a Ge dangling bond (backed by two Ge and one Si) near the interface of SiO2 on relaxed Si0.25Ge0.75(001) (0.5 Å into the Si0.25Ge0.75 from interface 2, total charge -1, reaction: Ge-H + H in a bond of the channel → bare Ge + H2) was studied in HISS (remark: one path at one site in one model; the bonds that change differ from those named; the same calculation in HSE06 missed its lab check), where its energy of the initial state relative to the neutral dangling bond alone, H2 in the gas and an electron at the conduction edge of Si0.25Ge0.75 equals -0.86 eV and its energy of the transition state relative to the neutral dangling bond alone, H2 in the gas and an electron at the conduction edge of Si0.25Ge0.75 equals 0.45 eV.